Within r2SCAN, the (110) facet of ErCu4Al8 (No. 139) (2 Al termination above 2 Al and 2 Cu and, on the other side, ErCu2 termination above 2 Al) is found to have a surface energy averaged over both terminations of 1.50 J/m² and a mean direction-averaged surface stress (tensile positive) of 1.6 N/m.
Within r2SCAN, the (100) facet of LaCu13 (No. 226) (La termination above 2 Cu and, on the other side, 2 Cu termination above 2 Cu and 5 Cu) is found to have a surface energy averaged over both terminations of 1.53 J/m² and a mean direction-averaged surface stress (tensile positive) of 0.9 N/m.
Within r2SCAN, the (001) facet of Y6PdZn5 (No. 71) (Y2PdZn termination above Y2Zn2 and, on the other side, Y2Zn2 termination above Y2Zn2) is found to have a surface energy averaged over both terminations of 1.15 J/m² and a mean direction-averaged surface stress (tensile positive) of 1.0 N/m.
The (10-10) facet of Ti2GaN MAX phase (Ti2Ga termination above Ti2Ga and, on the other side, 2 N termination above Ti2Ga) was studied in r2SCAN, where its surface energy averaged over both terminations equals 2.37 J/m² and its mean direction-averaged surface stress (tensile positive) equals 0.3 N/m.
Within r2SCAN+rVV10, the (100) surface of Cd2Sn2SbAs3 (C2) (ending in CdSn over 2 As and, on the other side, ending in SbAs over CdSn) is found to have a surface energy averaged over both terminations of 0.79 J/m² and a mean direction-averaged surface stress (tensile positive) of 0.7 N/m.
The (001) facet of barium hexafluoroarsenate (Ba(AsF6)2) (No. 1) (F termination above F, F and As and, on the other side, F termination above F and F) was studied in r2SCAN+rVV10, where its surface energy averaged over both terminations equals 0.077 J/m², its cleavage energy E_cl equals 9.6 meV/Å^2 and its mean direction-averaged surface stress (tensile positive) equals 0.0 N/m.
Within r2SCAN, the (210) surface of cubic perovskite CsCdF3 (Pm-3m) (ending in F (out of CdF2) over Cs (out of CsF) and CdF2 and, on the other side, ending in F (out of CsF) over CdF (out of CdF2) and CsF) is found to have a surface energy averaged over both terminations of 0.55 J/m², an occupied surface-state level above the bulk VBM of 0.46 eV and a mean direction-averaged surface stress (tensile positive) of 0.4 N/m.
The (103) facet of AgCuZnSnSe4 (No. 82) (Se termination above Sn and, on the other side, Ag termination above Se) was studied in r2SCAN+rVV10, where its surface energy averaged over both terminations equals 0.60 J/m² and its mean direction-averaged surface stress (tensile positive) equals 0.7 N/m.